formula & symmetry & system & functional & E_g (HSE06 starting point for G₀W₀) [eV] \\
\hline
Mg2MnWO6 & R3 & start: HSE06 & DFT (HSE06) & 3.22 \\